Calculated properties

Task: estimate the PBEsol result for CuP4 [No. 14].
Answer: formation energy from the elements -0.07 eV atom⁻¹

Q: What does SCAN+rVV10 give for the (110) surface plane of InCuCoNb [No. 216] (8.7-Å-thick slab)?
A: The workfunction is 4.58 eV.